First-principles data

When PtCu₆Ag (P4/mmm) is calculated with r²SCAN, the DOS at the Fermi level is 0.24 per eV per atom. We ran r²SCAN+rVV10 on KAgZrTeSe₂ (P2₁/m) and found that its DOS at the Fermi level is 0.029 per eV per atom. We ran r²SCAN on rock-salt gadolinium phosphide and found that its DOS at the Fermi level is 0.075 per eV per atom. When Rh₃CuGa₄ (I4/mmm) is calculated with r²SCAN, the DOS at the Fermi level is 0.29 per eV per atom.